Crystal	Space group	Case	Theory	Remark	Result
orthorhombic Cd₃S₂Se	Fdd2, orthorhombic	substitutional antimony impurity at the selenium site, 1 out of 4	PBEsol+D3(BJ)	doubtful: the moment doesn't fit the electron count, so bands are partly filled on this k-mesh	net spin moment of the cell 0.774 μB; largest spin moment on one atom 0.344 μB
trigonal Cu₂PtC₆N₈H₆	P-3m1, trigonal	neutral vacant hydrogen site, cell size N_atoms = 69	DFT (LDA)	-	net spin moment of the cell 1 μB; largest spin moment on one atom 0.384 μB
monoclinic GeSH₂	Cm, monoclinic	neutral vacant hydrogen site (site 1 of 2), cell size N_atoms = 36	rVV10	-	net spin moment of the cell 1 μB; largest spin moment on one atom 0.239 μB
monoclinic GaAl₄B₃N₈	Cm, monoclinic	neutral vacant aluminum site (site 3 of 4), cell size N_atoms = 48	DFT (r2SCAN)	-	net spin moment of the cell 3 μB; largest spin moment on one atom 0.577 μB
monoclinic TiGe₃O₈	P2/m, monoclinic	neutral vacant titanium site, cell size N_atoms = 48	DFT (r2SCAN)	doubtful: the moment doesn't fit the electron count, so bands are partly filled on this k-mesh	net spin moment of the cell 3.889 μB; largest spin moment on one atom 0.727 μB
rhombohedral Mn₂InTaO₆	R3, rhombohedral	substitutional sulfur impurity at the oxygen site (site 1 of 2), 1 out of 24	DFT-PBEsol	-	net spin moment of the cell 0.000 μB; largest spin moment on one atom 4.103 μB
rhombohedral BaLa₂RuO₆	R-3, rhombohedral	substitutional hafnium impurity at the lanthanum site, 1 out of 8	PBEsol+SOC	-	net spin moment of the cell 6.91 μB; largest spin moment on one atom 1.300 μB; largest orbital moment on one atom, in size 0.074 μB
monoclinic AgNCO	P2₁/m, monoclinic	substitutional phosphorus impurity at the oxygen site, 1 out of 8	r2SCAN+D3(BJ)	-	net spin moment of the cell 1 μB; largest spin moment on one atom 0.112 μB
beta-Ge₃N₄	P6₃/m, hexagonal	substitutional gold impurity at the germanium site, 1 out of 18	DFT-PBEsol	-	net spin moment of the cell 1 μB; largest spin moment on one atom 0.234 μB
cubic Ba₂TiSnO₆	Fm-3m, cubic	neutral titanium self-interstitial, cell size N_atoms = 40	MGGAC	-	net spin moment of the cell 1.995 μB; largest spin moment on one atom 1.053 μB
orthorhombic Mg₂ZnO₃	Cmmm, orthorhombic	substitutional gold impurity at the magnesium site (site 1 of 3), 1 out of 16	optB86b-vdW	-	net spin moment of the cell 1 μB; largest spin moment on one atom 0.492 μB
MnTeMoO₆	-	neutral vacant oxygen site (site 3 of 3) in a sheet, cell size N_atoms = 36	r2SCAN+rVV10	-	net spin moment of the cell 20 μB; largest spin moment on one atom 4.335 μB
tetragonal ordered Ge₀.₅Si₀.₅O₂	P-42₁m, tetragonal	neutral vacant silicon site, cell size N_atoms = 24	LAK	-	net spin moment of the cell 3.998 μB; largest spin moment on one atom 0.591 μB
monoclinic CsKMgPb	P2₁/m, monoclinic	substitutional lithium impurity at the magnesium site, 1 out of 8	hybrid DFT (HSE06)	-	net spin moment of the cell 1 μB
monoclinic LiBi₄Nb₃O₁₄	C2/c, monoclinic	neutral vacant bismuth site (7-fold site), cell size N_atoms = 44	WC	-	net spin moment of the cell 1 μB; largest spin moment on one atom 0.175 μB
wolframite-type ScTaO₄	-	substitutional manganese impurity at the tantalum site, 1 out of 8	vdW-DF-C09	-	net spin moment of the cell 2 μB; largest spin moment on one atom 1.883 μB
InGa3P3As	R3m	Si substituting for As, 1 in 4	DFT-PBEsol	doubtful: the moment doesn't fit the electron count, so bands are partly filled on this k-mesh	net spin moment of the cell 0.556 μB; largest spin moment on one atom 0.103 μB
hexagonal YGaO₃	P6₃cm, hexagonal	substitutional zinc impurity at the gallium site, 1 out of 6	r2SCAN+D3(BJ)	-	net spin moment of the cell 1 μB; largest spin moment on one atom 0.171 μB
clinopyroxene MgGeO₃	C2/c, monoclinic	substitutional phosphorus impurity at the oxygen site (site 2 of 3), 1 out of 24	DFT-PBEsol	-	net spin moment of the cell 1 μB; largest spin moment on one atom 0.346 μB
cubic Ba₃GeO₅	P-43m, cubic	substitutional cesium impurity at the barium site, 1 out of 12	MS-PBEl	-	net spin moment of the cell 1 μB; largest spin moment on one atom 0.396 μB
triclinic CuFeCl₃Br	P1, triclinic	substitutional manganese impurity at the iron site, 1 out of 4	DFT-PBEsol	-	net spin moment of the cell 1 μB; largest spin moment on one atom 3.562 μB
NiCu5Al4	P3m1	In substituting for Al (site 2 of 4), 8.33% In	mTASK	doubtful	net spin moment of the cell 1.85 μB
tetragonal ordered Ga₀.₄Al₀.₆N	I-4m2, tetragonal	substitutional lead impurity at the aluminum site (site 1 of 2), 1 out of 15	DFT (r2SCAN)	-	net spin moment of the cell 1 μB; largest spin moment on one atom 0.171 μB
tetragonal ordered InAs₀.₇₅Sb₀.₂₅	P-4m2, tetragonal	substitutional tin impurity at the arsenic site (site 2 of 2), 1 out of 12	DFT-PBEsol	doubtful	net spin moment of the cell 0.487 μB; largest spin moment on one atom 0.079 μB